Calculated properties

Compound, Case, Theory, Remark, Result
aqueous-phase H₂O₂ oxidation of the Si(OH)₃-SiH₂OH cluster model of Si at its Si-Si bond, multistep oxidation in 1 M etchant with 3 extra explicit solvent waters, PBE0-D3(BJ)/SMD//B3LYP-D4, this method missed its lab check, "Gibbs free energy of the reactant complex relative to the separated reactants at 25 °C 7.8 kJ/mol; Gibbs activation energy ΔG‡ of TS1 measured from the separate reactants (2 H transfers with formation of the Si-O bond, 25 °C) 71.0 kJ/mol; relative Gibbs energy of intermediate 1 (adduct, 25 °C, separated reactants = 0) 61.9 kJ/mol; Gibbs free energy of the second intermediate (adduct) relative to the separated reactants at 25 °C 52.3 kJ/mol; Gibbs energy of the third transition state relative to the separated reactants (Si-O forms, Si-Si breaks, O-O breaks and 2 H transfers, 25 °C) 82.6 kJ/mol; relative Gibbs energy of the post-reaction complex (25 °C, separated reactants as zero) -554.3 kJ/mol"
oxidation of the Si-Si bond in the silicon cluster model SiH₂F-SiH₃ by aqueous H₂O₂/HF, "microsolvated by 3 additional waters, 1 M etchant with its components preassociated, oxidation in a single step", PBE0-D3(BJ)/SMD//B3LYP-D4, this method missed its lab check, "Gibbs free energy of the reactant complex relative to the separated reactants at 25 °C 23.2 kJ/mol; ΔGTS relative to separated reactants, 3 Si-O bond formations, Si-Si scission, O-O scission and transfer of 4 H, 25 °C 67.4 kJ/mol; relative Gibbs energy of the post-reaction complex (25 °C, separated reactants as zero) -496.5 kJ/mol"
water-induced Si–O bond scission in aqueous Si(OH)F₂-OSiH₃ (a molecular model of SiO₂), "associative route in pure H₂O, 2 explicit waters in addition to the reactants", LC-ωPBE-D3(BJ)/SMD//B3LYP-D4, this method missed its lab check, "Gibbs free energy of the reactant complex relative to the separated reactants at 25 °C 12.8 kJ/mol; activation free energy ΔG‡ from the isolated reactants to TS1 at 25 °C (H transfer with formation of the Si-O bond) 56.2 kJ/mol; relative Gibbs energy of intermediate 1 (adduct, 25 °C, separated reactants = 0) 36.4 kJ/mol; G(TS2) − G(separated reactants) for H transfer at 25 °C 40.4 kJ/mol; Gibbs free energy of the second intermediate (adduct) relative to the separated reactants at 25 °C 38.9 kJ/mol; TS3 free energy vs. free reactants (Si-O bond rupture, 25 °C) 46.5 kJ/mol"
HF₂⁻-induced splitting of the Si–N bond of the water-solvated silicon nitride cluster Si(OH)₃-NH₂, "associative attack at 1 molar etchant, with 2 more water molecules included explicitly", r2SCAN-D4/SMD//B3LYP-D4, this method missed its lab check, "Gibbs free energy of the reactant complex relative to the separated reactants at 25 °C -1.8 kJ/mol; free energy of the Si–F bond-forming transition state TS1 relative to the isolated reactants at 25 °C 28.7 kJ/mol; Gibbs free energy of the intermediate (adduct) relative to the separated reactants at 25 °C -27.9 kJ/mol; ΔG‡(TS2) with respect to the separated reactants for Si–N bond scission at 25 °C -18.3 kJ/mol; relative Gibbs energy of the post-reaction complex (25 °C, separated reactants as zero) -49.1 kJ/mol"
the aqueous oxidation of the Ge-H bond of GeH3-H by ClO⁻, "3 further explicit waters, etchant at 1 mol/L, one-step oxidation", DLPNO-CCSD(T)/CBS//B3LYP-D4 plus ωB97M-V/SMD solvation, this method missed its lab check, "Gibbs free energy of the reactant complex relative to the separated reactants at 25 °C 27.8 kJ/mol; Gibbs energy of the transition state relative to the separated reactants (Ge-O forms, H-O forms, Ge-H breaks and O-Cl breaks, 25 °C) 124.3 kJ/mol; relative Gibbs energy of the post-reaction complex (25 °C, separated reactants as zero) -321.2 kJ/mol"
"solution-phase oxidation by HO₂⁻ of the Si–Si linkage in SiH(SiH₃)₂–SiH₃ (a cluster mimicking silicon, with water as solvent)", multistep oxidation in 1 M etchant with 2 extra explicit solvent waters, ωB97M-V/SMD//B3LYP-D4, this method missed its lab check, "Gibbs free energy of the reactant complex relative to the separated reactants at 25 °C 27.5 kJ/mol; free energy of the Si–O bond-forming transition state TS1 relative to the isolated reactants at 25 °C 33.8 kJ/mol; ΔG(INT) vs. separated reactants (bond intact, 25 °C) 22.0 kJ/mol; Gibbs energy at 25 °C of the second activated complex (formation of Si–O, scission of Si–Si and O–O, transfer of hydrogen) taking the separated reactants as zero 55.3 kJ/mol; relative Gibbs energy of the post-reaction complex (25 °C, separated reactants as zero) -480.3 kJ/mol"
reaction in which H₂PO₄⁻ cleaves the B–O bond of the borosilicate glass model fragment BF₂-OSi(OH)₃ in an aqueous medium, "associative attack at 1 molar etchant, with 3 more water molecules included explicitly", r2SCAN-D4/SMD//B3LYP-D4, this method missed its lab check, "Gibbs free energy of the reactant complex relative to the separated reactants at 25 °C -10.4 kJ/mol; Gibbs free energy of the intermediate (adduct) relative to the separated reactants at 25 °C -65.3 kJ/mol; relative Gibbs energy of the post-reaction complex (25 °C, separated reactants as zero) -65.6 kJ/mol"
wet-etch step in which H₃PO₄ in water breaks the Ga-N bond of the GaN cluster model Ga(OH)₂(H₂O)-NH₂, "3 additional explicit water molecules, 1 M etchant, pathway in which the metal first binds the incoming group", LC-ωPBE-D3(BJ)/SMD//B3LYP-D4, this method missed its lab check; includes the metal's uptake of water; the metal may hold too few waters, Gibbs free energy of the reactant complex relative to the separated reactants at 25 °C -1.7 kJ/mol; free energy of the Ga–O bond-forming transition state TS1 relative to the isolated reactants at 25 °C 13.7 kJ/mol